Crystal & Space group & Case & Method & Remark & Result \\
\hline
orthorhombic Os2 Re1 Si2 Y1 & Cmmm, orthorhombic & at 4.5 GPa & GGA-PBE & - & longest Os–X distance (X = first-shell neighbor) 2.764 angstrom; ΔV/V -1.991 % \\
tetragonal Mn2 O5 Sr2 & P4/mmm, tetragonal & started as Cmmm & SCAN & not the ground state; doubtful: it includes the strain energy of another functional's geometry & total-energy difference E − E_Pbam 46.21 meV/atom \\
orthorhombic La1 Na1 O6 Zr2 & Pmma, orthorhombic & +3.6% biaxial strain in the (010) plane & CHGNet 0.3.0 (machine-learned potential) & - & total energy per atom referenced to zero strain 26.92 meV/atom; ⟨σ_∥⟩ (tension positive) 8.373 GPa \\
CuNiRh2F12 & P-1 & - & AM05 & - & largest on-site spin moment 1.724 μ_B \\